orthorhombic KUO3Br [Cmcm] / HSE06 / calculated minimum direct energy gap: 3.63 eV / calculated band gap with SOC: 3.08 eV / calculated minimum direct band gap with spin-orbit coupling: 3.09 eV
Dy2Rh3Ge5 [Ibam] / r2SCAN / average interband ε₂ between 800 and 2500 nm: 30
hexagonal CeHBrCl [P6_3mc] / r²SCAN+rVV10 / average QTAIM charge of Ce: 1.93 e / average QTAIM charge of H: -0.58 e / average QTAIM charge of Br: -0.64 e / average QTAIM charge of Cl: -0.70 e
ThCuSi [P-6m2] / r2SCAN / ε″ (interband, 3 eV): 13 / ε″ (interband, 5 eV): 7.5
hexagonal Sc2CrGa3 [P6_3/mmc] / r2SCAN / average volume of scandium atoms by Bader partitioning: 12.6 Å3 / average volume of chromium atoms by Bader partitioning: 15.8 Å3 / average volume of gallium atoms by Bader partitioning: 20.7 Å3
Sr3Sb4S9 [Pna21] / HSE06 / calculated bandgap energy: 1.69 eV
trigonal Sr3NiRu2O9 [P-3m1] / r²SCAN+U / valence-band separation E_v1 − E_v2 within the VBM spin channel: 0.00 eV
monoclinic Sr3Al2Ge4 [C2/m] / r2SCAN / E_form: -0.59 eV atom⁻¹
orthorhombic Mg5Ni6In [Cmmm] / r2SCAN / cell volume per atom: 14.0 A^3/atom
tetragonal BaLa2MnS5 [I4/mcm] / r2SCAN / valence-band hole effective mass within the ab plane: 3.5 m_0 / c-axis hole mass m_h,c: 1.7 m_0
orthorhombic CsNa2Sn2Cl7 [Imm2] / r²SCAN+rVV10 / E_form: -1.71 eV atom⁻¹
Eu2SiO3Cl2 [I4/m] / r2SCAN / shear modulus G: 24.6 GPa / elastic modulus: 65.4 GPa / Poisson's ratio: 0.33 / ρ: 5.08 g cm⁻³ / K: 62.9 GPa / universal elastic anisotropy (A_U): 0.88
orthorhombic Sc6Ag5Sn [Immm] / r2SCAN / number of 5p electrons per tin atom in filled states: 3.5 / centre of gravity of the occupied Sn 5p states with respect to the Fermi energy: -2.76 eV
orthorhombic YScCu2 [Amm2] / r2SCAN / E_form: -0.21 eV atom⁻¹
ScZr2Au3 [Cmmm] / r2SCAN / minimum Sc–Au interatomic distance: 2.82 Å / minimum Zr–Au interatomic distance: 2.82 Å
Sc2Zn5Al [Amm2] / r2SCAN (remark: metallic, and in good metals electrons carry most of the heat) / electron thermal conductivity k_e at 300 K (WF law): 34 W/(m·K) / Pugh ratio (K/G): 3.19 / longitudinal wave velocity: 4.66 km/s / shear-wave speed c_s: 2.19 km/s / mean acoustic wave velocity: 2.46 km/s / Θ_D: 290 K / minimum lattice thermal conductivity: 0.78 W/(m·K)
cubic MnPd6Cu [Fm-3m] / r2SCAN (remark: metallic, and in good metals electrons carry most of the heat) / Pugh ratio (K/G): 3.37 / longitudinal wave velocity: 4.67 km/s / shear-wave speed c_s: 2.16 km/s / mean acoustic wave velocity: 2.43 km/s / Θ_D: 296 K / minimum lattice thermal conductivity: 0.84 W/(m·K)
monoclinic Sc6As2S [C2/m] / r2SCAN / logarithmic derivative of the magnetic moment with respect to volume: 1.44 / K: 80.9 GPa
tetragonal Sr3MnSnO7 [I4mm] / r²SCAN+U / minimum Mn–O interatomic distance: 1.87 Å / minimum Sn–O interatomic distance: 1.97 Å / minimum Sr–O interatomic distance: 2.44 Å
orthorhombic La5In2Se2 [Cmce] / r²SCAN+rVV10 / number of 5d electrons per lanthanum atom in filled states: 2.2 / centre of gravity of the occupied La 5d states with respect to the Fermi energy: -1.91 eV / number of 4f electrons per lanthanum atom in filled states: 0.1 / centre of gravity of the occupied La 4f states with respect to the Fermi energy: -1.63 eV / number of 5s electrons per indium atom in filled states: 1.1 / centre of gravity of the occupied In 5s states with respect to the Fermi energy: -5.38 eV
orthorhombic Hf5Co2Te2 [Cmcm] / r2SCAN / cell volume per atom: 20.3 A^3/atom
tetragonal MgZr2Pt2 [P4/mbm] / r2SCAN / Zr 4d partial density of states at the Fermi level per eV per Zr atom: 0.94 / Pt 5d partial density of states at the Fermi level per eV per Pt atom: 0.16
rhombohedral Na4CrRh3S8 [R-3m] / r2SCAN / minimum Rh–S interatomic distance: 2.39 Å / minimum Cr–S interatomic distance: 2.43 Å / minimum Na–S interatomic distance: 2.82 Å
monoclinic MgUF5 [C2/c] / HSE06 / calculated minimum direct energy gap: 2.57 eV